Calculated properties

Crystal, Symmetry, System, Method, Remark, Result
tetragonal HfZrCu, P4/nmm, -, DFT-r2SCAN, -, bulk modulus 121 GPa
monoclinic Li5MgHf18N24, Cm, -, "r2SCAN, from the optical spectrum", -, plasma energy of the free electrons 3.87 eV
orthorhombic AlTa4Te4, Pbam, -, DFT-r2SCAN, -, root-mean-square Fermi velocity 1.97 10⁵ m/s; plasma frequency along a 0.52 eV; plasma frequency along b 0.71 eV; plasma frequency along c 2.44 eV; ratio of the highest to the middle plasma frequency in r2SCAN 3.4
tetragonal Sr2LaY2Se4I2, I4mm, -, r2SCAN+rVV10, the magnetic order is undecided, largest atomic moment 0.12 μB; magnetisation 0.01 T; size of the spin polarisation at Fermi level 21 %
rhombohedral BaIn2Se2, R-3m, -, rev-vdW-DF2, -, density 5.47 g/cm³; energy above competing phases 23 meV/atom
tetragonal Hf2Ni2GaAs, I-42d, -, DFT-r2SCAN, -, net moment 0.00 μB per atom
orthorhombic Pd5Au2In2, Cmcm, (191)-oriented surface, DFT-r2SCAN, -, work function 4.78 eV
ScTi2B6, P6/mmm, (0001) surface, DFT-r2SCAN, -, surface energy 3.58 J/m²
defect chalcopyrite zinc aluminum telluride, -, -, G₀W₀@r2SCAN (with r2SCAN's spin-orbit coupling added), -, calculated least direct gap by G0W0 with spin-orbit coupling 2.74 eV; calculated excess of the least direct gap over the band gap by G0W0 with spin-orbit coupling 0.00 eV
rhombohedral YGe2Si6O, R-3m, (0001)-oriented surface, DFT-r2SCAN, -, surface energy 1.11 J/m²
hexagonal PdBi, P63/mmc, -, "r2SCAN, quasi-harmonic to first order", -, mean linear thermal expansion at 300 K by r2SCAN 13.2 10⁻⁶/K; mean linear thermal expansion from 300 to 1000 K by r2SCAN 13.5 10⁻⁶/K; mean Grüneisen parameter at 300 K by r2SCAN 2.14; thermal pressure coefficient at 300 K by r2SCAN 3.88 MPa/K
MgGa2SnAs4, I-42m, -, "strained cells' levels (r2SCAN, without spin-orbit coupling)", -, electrons' deformation potential 6.0 eV
cubic Ba2HfTaO6, Fm-3m, (111)-oriented surface, r2SCAN+rVV10, -, surface energy 1.70 J/m²
Sb2TeSe2, R3m, (0001) surface, DFT-r2SCAN, -, surface energy 0.06 J/m²
tetragonal KCu6Se2, P4/mmm, -, DFT-r2SCAN, -, shear modulus 24 GPa; Young's modulus 62 GPa
LuGa(BO3)2, R-3, -, "HSE06, on the structure from r2SCANh, of the electrons alone, at long wavelengths", -, refractive index in HSE06 1.799; birefringence in HSE06 0.081